[PBEsol, with HSE06's band energies] tetragonal ordered In0.5Al0.5Sb in I-42d, No. 122, carriers: electrons: magnitude of the Seebeck coefficient at an electron concentration of 10¹⁸ cm⁻³ in that model = 140 μV K⁻¹, m*_DOS (electrons, HSE06 bands) = 0.07 m₀
[PBEsol, with HSE06's band energies] r-BS in R-3m, carriers: electrons: magnitude of the Seebeck coefficient at an electron concentration of 10¹⁸ cm⁻³ in that model = 600 μV K⁻¹, m*_DOS (electrons, HSE06 bands) = 3.40 m₀